Computed values

TaRb₂F₂Br₄ [C2/m, No. 12] by HSE06 => electronic density of states near the Fermi level (within about 0.2 eV) 0.452 states/eV per atom
AlInSc₄, thin (112̄0)-oriented layer, around 7 Å in thickness by PBEsol => electronic density of states near the Fermi level (within about 0.2 eV) 1.393 states/eV per atom
In₂PdLa [Cmcm, No. 63], (001) surface, 14.9 Å thick by PBEsol => electronic density of states near the Fermi level (within about 0.2 eV) 0.611 states/eV per atom
YbCdSn [P-62m] by r2SCAN+SOC => electronic density of states near the Fermi level (within about 0.2 eV) 3.198 states/eV per atom
Mo₃W₂Nb [Cmmm, No. 65], (100) surface, 9.0 Å thick by HSE12s+SOC => electronic density of states near the Fermi level (within about 0.2 eV) 0.561 states/eV per atom
Ga₂NiBa [R3̄m, No. 166], (101̄0) surface, 7.2 Å thick by HSE06 => electronic density of states near the Fermi level (within about 0.2 eV) 0.550 states/eV per atom
MnFe3Ni2 [C2/m], (001) surface, 5.2 Å film by BLYP+SOC => electronic density of states near the Fermi level (within about 0.2 eV) 0.988 states/eV per atom, maximum atom-resolved spin moment 3.408 μ_B, largest absolute orbital contribution to an atom's magnetic moment 0.067 μ_B
ZrY₅Sb₆ [C2/m, No. 12], (010) surface, 12.8 Å thick by HSEsol => electronic density of states near the Fermi level (within about 0.2 eV) 0.247 states/eV per atom
Co₈V [I4/mmm, No. 139], (110) surface, 10.4 Å thick by PBEsol (remark: doubtful) => electronic density of states near the Fermi level (within about 0.2 eV) 1.203 states/eV per atom, DOS spin polarization near EF -65.05 %, maximum atom-resolved spin moment 1.572 μ_B
TiNi3Zn2 [P-3m1], (10-10) surface, 10.6 Å film by r2SCAN => electronic density of states near the Fermi level (within about 0.2 eV) 0.669 states/eV per atom
Ce2Si7 [Cmmm] by r2SCAN+SOC => electronic density of states near the Fermi level (within about 0.2 eV) 0.815 states/eV per atom
SrCrNiP2 [I-4m2], (100) surface, 7.6 Å film by r2SCAN (remark: doubtful) => electronic density of states near the Fermi level (within about 0.2 eV) 0.662 states/eV per atom